Computed values

amorphous SiO2 with 1.4 free OH per nm², etch step (*O)2Si(OH)2 + H2O(g) → (*O)Si(OH)3 + *OH (H2O breaking the Si-O back bond, with a neighbouring group of the surface as the proton's relay; once the site has reacted with 1 H2O), at the Si that starts bonded to O at 1.61, O at 1.62, O at 1.63 and O at 1.63 Å, whose 1.63 Å bond breaks, 1.45 nm² cell by r2SCAN+rVV10 (remark: this method missed its lab check on barriers; one patch of a glass that a learned potential made; one site of one small amorphous model; the surface is metastable, as it has a lower form) → activation barrier (from the adsorbed state) 2.54 eV, transition-state energy (relative to the separated reactants) 1.91 eV, reverse barrier 2.14 eV
Ge(110) surface with each topmost Ge atom bonded to one H atom, etch step (*Ge)(*GeH)GeI2 + HI(g) → (*Ge)GeI3 + *GeH2 (HI breaking the Ge-Ge chain bond; once the site has reacted with 1 HI), 1.36 nm² supercell by HSE06-D3(BJ)//r2SCAN+rVV10 (remark: r2SCAN+rVV10 missed its lab check on barriers; a higher saddle may lie on the way; a lower path may exist; other bonds change too; the saddle covers only a later part of the step) → activation barrier (from the adsorbed state) 1.21 eV, transition-state energy (relative to the separated reactants) 0.84 eV, overall barrier (largest rise from any state to a later one) 1.21 eV